Simulation summary

When Ag1 Ca6 Ga1 (I4/mmm, tetragonal) is calculated with DFT-r2SCAN, the mean Bader charge on calcium atoms is 0.69 e, the mean Bader charge on silver atoms is -1.97 e and the mean Bader charge on gallium atoms is -2.19 e.
When Au4 Cu1 Si1 (P4/mmm, tetragonal) is calculated with DFT-r2SCAN, the mean Bader charge on copper atoms is 0.35 e, the mean Bader charge on gold atoms is -0.34 e and the mean Bader charge on silicon atoms is 1.01 e.
When Ga1 Rh4 Si3 (R3, rhombohedral) is calculated with DFT-r2SCAN, the mean Bader charge on rhodium atoms is -0.73 e, the mean Bader charge on gallium atoms is 0.67 e and the mean Bader charge on silicon atoms is 0.75 e.
We ran r²SCAN+rVV10 on Bi5 Mg2 Rh1 (Cmcm, orthorhombic) and found that its mean Bader charge on magnesium atoms is 1.52 e, its mean Bader charge on rhodium atoms is -1.43 e and its mean Bader charge on bismuth atoms is -0.32 e.
When TlMnVCl6 (C2) is calculated with r²SCAN+U+rVV10, the mean Bader charge on thallium atoms is 0.80 e, the mean Bader charge on manganese atoms is 1.46 e, the mean Bader charge on vanadium atoms is 1.79 e and the mean Bader charge on chlorine atoms is -0.67 e.
When C5H5AuClNO (P-1, triclinic) is calculated with r²SCAN+rVV10, the mean Bader charge on nitrogen atoms is -1.29 e, the mean Bader charge on hydrogen atoms is 0.26 e, the mean Bader charge on gold atoms is 0.23 e, the mean Bader charge on carbon atoms is 0.30 e, the mean Bader charge on oxygen atoms is -1.15 e and the mean Bader charge on chlorine atoms is -0.59 e.
We ran DFT-r2SCAN on In3 La3 Rh1 Si2 (P-62m, hexagonal) and found that its mean Bader charge on lanthanum atoms is 1.38 e, its mean Bader charge on rhodium atoms is -1.21 e, its mean Bader charge on indium atoms is -0.06 e and its mean Bader charge on silicon atoms is -1.38 e.
We ran DFT-r2SCAN on Cu4 Ga3 Sr2 Zn1 (P-4m2, tetragonal) and found that its mean Bader charge on strontium atoms is 1.38 e, its mean Bader charge on copper atoms is -0.49 e, its mean Bader charge on zinc atoms is -0.07 e and its mean Bader charge on gallium atoms is -0.24 e.
We ran r²SCAN+U on Mg1 Ni1 O6 Pu1 (C2/c, monoclinic) and found that its mean Bader charge on magnesium atoms is 1.78 e, its mean Bader charge on nickel atoms is 1.45 e, its mean Bader charge on plutonium atoms is 2.75 e and its mean Bader charge on oxygen atoms is -1.00 e.
When Cu1 In1 S3 Zr1 (P21/m, monoclinic) is calculated with DFT-r2SCAN, the mean Bader charge on copper atoms is 0.45 e, the mean Bader charge on indium atoms is 0.74 e, the mean Bader charge on zirconium atoms is 2.14 e and the mean Bader charge on sulfur atoms is -1.11 e.
When CsTlAgCl4 (Cmcm) is calculated with r²SCAN+rVV10, the mean Bader charge on cesium atoms is 0.86 e, the mean Bader charge on thallium atoms is 0.79 e, the mean Bader charge on silver atoms is 0.83 e and the mean Bader charge on chlorine atoms is -0.62 e.
When Nb7B6C3 (Cmmm) is calculated with DFT-r2SCAN, the mean Bader charge on niobium atoms is 1.52 e, the mean Bader charge on boron atoms is -0.84 e and the mean Bader charge on carbon atoms is -1.85 e.